DFT results

HSE06 run on CoNi2Zn (R-3m), (10-10) surface, 5.1 Å film finished: density of states within about 0.2 eV of the Fermi level = 0.286 states/eV per atom, spin polarisation near the Fermi level = -10.85 %, largest spin moment on one atom = 2.210 μB
HSE06 run on Ir2FeTi3 (101) (P4/mmm, No. 123), 11.2 Å thick layer finished: density of states within about 0.2 eV of the Fermi level = 0.385 states/eV per atom
optB86b-vdW run on Ge2SnTe4 (C2/m), (110) surface, 15.5 Å film finished: density of states within about 0.2 eV of the Fermi level = 0.349 states/eV per atom
HSE06 run on In5Ni6Mg (100) (C2/m, No. 12), 6.5 Å thick layer finished: density of states within about 0.2 eV of the Fermi level = 0.388 states/eV per atom
PBEsol run on TaMoTiC3 (010) (C2/m, No. 12), 13.9 Å thick layer finished: density of states within about 0.2 eV of the Fermi level = 0.508 states/eV per atom
TM run on Al4AuPd (101) (P4/mmm, No. 123), 3.4 Å thick layer (remark: doubtful) finished: density of states within about 0.2 eV of the Fermi level = 0.401 states/eV per atom
HSE06 run on PtRhGe (110) (F-43m, No. 216), 10.1 Å thick layer finished: density of states within about 0.2 eV of the Fermi level = 0.334 states/eV per atom
r2SCAN+SOC run on Mo8TaTi3 (001) (Immm, No. 71), 4.8 Å thick layer finished: density of states within about 0.2 eV of the Fermi level = 1.359 states/eV per atom
PBEsol run on Au2Yb (110) (I4/mmm, No. 139), 7.8 Å thick layer (remark: doubtful) finished: density of states within about 0.2 eV of the Fermi level = 4.640 states/eV per atom
PBEsol run on Al3Pt2Sr2 (C2/m, No. 12) finished: density of states within about 0.2 eV of the Fermi level = 0.410 states/eV per atom, shear modulus (Hill average) = 40.38 GPa, Young's modulus (Hill average) = 102.6 GPa, Poisson's ratio (Hill average) = 0.270, longitudinal speed of sound in a polycrystal = 4.261 km/s, transverse speed of sound in a polycrystal = 2.391 km/s
HSE06 run on ordered Sr3In0.5Al0.5 (100) (I4/mmm, No. 139), 5.7 Å thick layer (remark: doubtful) finished: density of states within about 0.2 eV of the Fermi level = 0.650 states/eV per atom
r2SCAN-L run on Ca4Ag2Ga (R-3m) finished: density of states within about 0.2 eV of the Fermi level = 0.555 states/eV per atom
HSE06 run on MoW3Ta3 (11-20) (R3m, No. 160), 6.8 Å thick layer finished: density of states within about 0.2 eV of the Fermi level = 0.685 states/eV per atom
HSE06 run on AuPdTi (100) (I4mm, No. 107), 8.3 Å thick layer finished: density of states within about 0.2 eV of the Fermi level = 0.477 states/eV per atom
r2SCAN run on Rh5In6 (Immm), (001) surface, 20.3 Å film finished: density of states within about 0.2 eV of the Fermi level = 0.424 states/eV per atom
LDA run on BiRuPb2O6, slab model of the (001) surface, thickness ≈ 8 Å, indices referred to the ordered cell, Sn substituted for the outermost Pb finished: density of states within about 0.2 eV of the Fermi level = 0.443 states/eV per atom, spin polarisation near the Fermi level = 16.75 %, largest spin moment on one atom = 1.263 μB